DFT results

[r²SCANh] CsNbS₅ [P2₁/c]: calculated least direct gap = 2.23 eV, calculated band gap with spin-orbit coupling = 2.20 eV, density = 3.39 g/cm³, energy above competing phases = -2 meV/atom
[r2SCAN] Sc₆SbSe₄ [C2/m]: volume = 22.3 Å³ per atom